amorphous SiO<sub>2</sub> surface bearing 4.1 OH per square nanometre, etch step (*O)SiF3 + HF(g) + NH3(g) → *OH + NH3(g) + SiF4(g) (HF breaking the last Si-O back bond, with NH3 as the proton's relay; once the site has reacted with 2 HF), at a site where one Si atom starts bonded to F at 1.57, F at 1.57, F at 1.57, O at 1.59 Å, 1.45 nm² cell by r2SCAN+rVV10 (remark: a structure isn't fully relaxed; one patch of a glass that a learned potential made; one site of one small amorphous model; the saddle covers only a later part of the step; the saddle may be that of another motion; the surface is metastable, as it has a lower form) => change in zero-point energy from the separated reactants to the transition state 0.18 eV
Zn segregant at the Ta-terminated Mo(110)/WC-type TaN(0001) coincidence interface, one solute atom per 1.05 nm², matched at 15:14 surface cells, rotated by 0.4°, TaN strained by 1.4% and -0.7% by DFT (r2SCAN) (remark: not checked against measurements; an idealized interface, with no sites tried inside the TaN) => minimum segregation energy over all sites, relative to a substitutional site in bulk Mo (negative if bound) -0.30 eV
cluster of 6 Re atoms on freestanding single-layer MoS<sub>2</sub> with one S vacancy per 16 top-layer S sites, lowest form found, unreacted with the surface by rev-vdW-DF2 (remark: the same calculation in r2SCAN+rVV10 missed its lab check; each separated part has a vacancy of its own) => E<sub>b</sub>/n relative to isolated adatoms (positive = attractive) 1.02 eV
0.25 ML O(fcc)/Ir(111)-(2×2), Cl atom (bonded to Ir of the surface) of reacted SOCl2 (split into ClOS (on Ir and O) and Cl (on Ir)), coverage 0.98 per nm² by r2SCAN ΔSCF on r2SCAN+rVV10 geometries (remark: not checked against measurements; other products may be lower) => Cl 2p3/2 binding energy shift relative to Cl bonded to S in gas-phase SOCl<sub>2</sub> (work function of the adsorbate-free surface added) -3.20 eV, Cl 2p3/2 BE shift, initial-state part (adsorbate-free surface WF added, reference: Cl bonded to S in gas-phase SOCl<sub>2</sub>) -0.14 eV, electronic relaxation part of the work-function-corrected chlorine 2p3/2 XPS shift vs. Cl attached to S in SOCl<sub>2</sub> vapour (Φ of the adsorbate-free surface added) -3.06 eV
shorted metal-ferroelectric-metal structure of Pca2_1 Hf<sub>0.5</sub>Zr<sub>0.5</sub>O<sub>2</sub>(001) with W(110) as top and bottom electrodes, 8 cation planes thick, ordered alloy, bcc W strained to fit the film, abrupt single-domain model, polarization counted from cubic fluorite, with Nb in place of the metal of the electrode's first plane at its top interface, polarized away from the top interface by PBEsol with a finer k-mesh on r2SCAN+rVV10 geometries (remark: the same calculation in HSE06 missed its lab check) => electron barrier height for polarization directed away from the interface 0.95 eV, electron barrier height for polarization directed toward the interface 1.76 eV, hole barrier Φ<sub>h</sub> at the interface with negative bound polarization charge 3.11 eV, hole barrier height for polarization directed toward the interface 2.30 eV
dissociation of adsorbed SiH<sub>3</sub>N(C(CH<sub>3</sub>)(NCH(CH<sub>3</sub>)<sub>2</sub>))(CH(CH<sub>3</sub>)<sub>2</sub>) into adsorbed iPr-amd and adsorbed SiH<sub>3</sub> on Co/Si-terminated CoSi<sub>2</sub>(110), iPr-amd: N,N'-diisopropylacetamidinate by rev-vdW-DF2 (remark: this method missed its lab check; a lower, chelated state may have been missed; the path may rise further; it probably has a faster way to split; only an estimate, as no saddle converged) => E<sub>a</sub> from the adsorbed reactant 0.01 eV
O vacancy with added H and F near the interface of orthorhombic Hf0.5Zr0.5O2(100) on amorphous SiO2, 0.7 Å into the orthorhombic Hf0.5Zr0.5O2 from interface 1 by DFT (r2SCAN) (remark: one site in one model; a metastable level in HSE06; the same calculation in HSE06 missed its lab check) => CTL (-1/-2) relative to the o-Hf<sub>0.5</sub>Zr<sub>0.5</sub>O<sub>2</sub> VBM 4.33 eV
a free-standing (0001) film of 6 cation layers cut from wurtzite (P63mc) ZnO, 2×2 cell, with 3 × (OH⁻ added on the positive face and H⁺ added on the negative face) per 36 Å² cell by r2SCAN+rVV10 (remark: not checked against measurements; unsure, as the film's gap is nearly or fully closed in r2SCAN+rVV10; includes the effect of the field from its faces' net charge) => surface excess energy per unit area relative to the parent crystal and gaseous H<sub>2</sub>O at 0 K, averaged over both sides 0.904 J m-2, energy relative to bulk wurtzite (P63mc) and isolated H<sub>2</sub>O at 0 K 169.9 meV per cation
titanium monosilicide (Pnma), Li solute, rich limits set by the pure elements or spontaneous vacancies, ignoring other compounds by PBEsol on r2SCAN geometries (remark: not checked against measurements) => Q<sub>int</sub> (equilibrium, Ti-rich, from the most stable site) 3.73 eV, Q<sub>int</sub> (equilibrium, Si-rich, from the most stable site) 3.90 eV
otherwise clean AlN(10-10), reaction Al(CH3)2* + H* → AlCH3* + CH4(g) (elimination from an adsorbed fragment; the group's CH3 leaves with the other site's H) at two bonded surface atoms (Al-H and N-Al(CH3)2), 1.23 nm² cell by r2SCAN+rVV10 (remark: the saddle covers only a later part of the step; the surface rearranged as it relaxed) => surface-normal dipole of the simulation cell at the TS minus that of the surface before reaction (positive outwards) 0.26 e Å
H<sub>2</sub>O* decomposition to OH* and H* on the (110) face of molybdenum carrying 2.3 acetylacetonate groups per square nanometer, 1.75 nm² cell, acac: acetylacetonate by harmonic transition-state theory on rev-vdW-DF2 (remark: this method missed its lab check on clean surfaces' barriers; the layer has a lower arrangement that the search missed; the barrier may be too high, as the path starts above the reactants' lowest state) => log10 of the rate constant of the forward reaction in s⁻¹ at 200 °C 7.8, log10 of the rate constant of the forward reaction in s⁻¹ at 300 °C 8.8, log10 of the rate constant of the forward reaction in s⁻¹ at 400 °C 9.5
alpha-Al2O3 (R-3c), Hg on Al's site, charge +2, spin 1/2, about C1 symmetry, nucleus: O with 3 Al at 1.84 to 1.96 Å and 1 Hg at 2.10 Å, 4.22 Å from the atom with the most spin by r2SCAN on HSE06 geometries (remark: in a test radical the isotropic part was over 25% off the all-electron value) => isotropic hyperfine parameter a for ¹⁷O -51.1 MHz, uniaxial hyperfine constant b of the oxygen-17 nucleus (A∥ = a + 2b) -42.1 MHz
aminated monoclinic HfO<sub>2</sub>(001) bearing 3.8 μ-NH<sub>2</sub> and 3.8 μ-OH per nm², band of the antisymmetric N-H stretch of weakly hydrogen-bonded NH2 bonded to two Hf (2 modes per cell) at the reacting site after the step N-H* + HfCl4 → N-HfCl3* + HCl, 1.1 nm² cell by r2SCAN+rVV10 (remark: the product may have lower forms) => mean internuclear distance r of the bonds taking part in the stretch 1.016 angstrom, Cartesian force constant of the bonded pair projected onto the bond axis 40.2 eV/Å², HB length (H...Cl) 2.47 angstrom
RuCl2(CO)3 adsorbed on Ru/Si-terminated CsCl-type RuSi(110) precovered with 6.2 CH3 per nm², 0.97 nm² cell by optB88-vdW//rev-vdW-DF2 (remark: the same calculation in rev-vdW-DF2 missed its lab check on clean surfaces; the surface itself rearranges; the layer rearranges into a higher form than its reference, and a lower one may exist; an adsorbed state may be short-lived) => adsorption energy, with more negative values meaning stronger binding -1.70 eV, change in adsorbate binding energy from the clean surface (positive = weakened, negative = strengthened) 1.40 eV
zirconium carbide (Fm-3m), palladium substitutional on carbon (Pd<sub>C</sub>), rich limits set by the pure elements or spontaneous vacancies, ignoring other compounds by PBEsol on r2SCAN geometries (remark: not checked against measurements) => dissolution energy of Pd from bulk Pd (Zr-rich) 2.50 eV, dissolution energy of Pd from bulk Pd (C-rich) 3.46 eV
amorphous Ga<sub>2</sub>O<sub>3</sub>, O atom (bonded to 3 Ga; 3.57 Å from the defect) at an O vacancy (charge +2; the missing O was bonded to 3 Ga; nearest metals Ga at 1.6 Å, Ga at 2.5 Å, Ga at 2.7 Å, Ga at 3.2 Å and Ga at 3.3 Å) by DFT (r2SCAN) (remark: not checked against measurements; a learned potential made the glass; without the cell's charged background, about 0.2 eV higher per unit of positive charge; with the core hole its sign may differ) => initial-state chemical shift of the O 1s binding energy from its mean in the defect-free film 0.48 eV, O 1s BE shift (initial state only, same atom, defective minus pristine) 0.27 eV
wurtzite Al<sub>0.75</sub>Sc<sub>0.25</sub>N with Hf on 4.17% of the cation sites and C on 4.17% of the anion sites, stress-free, one quasi-random Al34Sc12Hf2C2N46 cell, uniform polarization reversal through the layered hexagonal structure by r2SCAN+rVV10 (remark: this method missed its lab check; real films switch at far lower fields) => intrinsic switching field from the maximum slope of the energy path, forward 14.4 MV/cm, intrinsic coercive field from the maximum slope of the switching path, backward 15.1 MV/cm
rutile (titanium dioxide), technetium substitutional on titanium (Tc<sub>Ti</sub>), charge 0, spin 3/2, about D2h symmetry, nucleus: Tc with 6 O at 1.99 to 2.00 Å, part of the defect and with the most spin by r2SCAN on HSE06 geometries (remark: transition-metal guests' couplings missed their lab check; the orbital term is left out, and may be large) => ⁹⁹Tc Fermi-contact hyperfine constant -320 MHz, technetium-99 anisotropic hyperfine coupling b (A∥ = a + 2b) 2.72 MHz
monoclinic zirconium dioxide (P2<sub>1</sub>/c), complex formed by an interstitial fluorine atom and a fluorine substitutional on oxygen (F<sub>i</sub>–F<sub>O</sub>), charge -1, spin 1/2, on the O site with 3 Zr at a mean 2.09 Å, about C1 symmetry, nucleus: F with 3 Zr at 2.24 to 2.52 Å, 1 F at 2.27 Å and 4 O at 2.36 to 2.54 Å, part of the defect, 2.52 Å from the atom with the most spin by r2SCAN on HSE06 geometries => atomic spin population (Voronoi partitioning) 0.016 electrons
magnesium oxide (Fm-3m), rhenium substitutional on magnesium (Re<sub>Mg</sub>), net spin 1 μB at charge +4 and 2 μB at charge +3 by DD-r2SCAN (remark: an unsure charge correction; the carrier changes its orbital on the way; such barriers missed their lab check, and real ones can be far lower) => Marcus hole-capture barrier, q = +3 0.01 eV
bare Cu2O(111), ordered monolayer of the amine C10H6F17N (R-NH2 → RNH2*, R = 1H,1H,2H,2H-perfluorodecyl), 2.15 molecules per nm², 2 per cell by rev-vdW-DF2 (remark: this kind of calculation missed its lab check; such changes were mostly too negative; a non-stoichiometric surface may be more stable; includes a rearrangement of the surface) => ΔWF upon coating (vacuum-level offset, band bending not included) -1.37 eV
organosilica glass (SiCOH) with Si:CH3 = 3:1 (model composition Si<sub>30</sub>C<sub>10</sub>O<sub>55</sub>H<sub>30</sub>), reaction Si-O + H2S → Si-SH + H-O of one molecule with one Si-O bond, at one 1.6 Å bond picked as typical, with the attacked Si bonded to 4 O, and the leaving O to 2 Si at an angle of 145° to the bond by PBE0-D3(BJ) on r2SCAN+rVV10 geometries (remark: the glass is a bond-switching model) => calculated Γ-point band gap of the cell before the molecule is introduced 7.95 eV, calculated supercell band gap at Γ with the unreacted molecule nearby 6.53 eV, calculated E<sub>g</sub>(Γ) at the transition state 6.19 eV, calculated zone-centre energy gap of the cell at the product geometry 6.59 eV
non-crystalline In-Ga oxide of metal composition In:Ga = 2:1, In atom (bonded to 6 O at 2.11 to 2.36 Å), defect-free, quenched sample 7 by LAK on r2SCAN geometries (remark: such values missed their lab check, which had only other elements; a learned potential made the glass) => QCC C_Q for In-115 233 MHz
interstitial hydrogen just below the rhodium (111) surface, 1.8 H atoms/nm², most stable site 2.15 to 4.3 Å deep by BEEF-vdW on rescaled rev-vdW-DF2 geometries => E<sub>abs</sub>(H) vs. ½ H<sub>2</sub>(g) (exothermic if < 0) 0.48 eV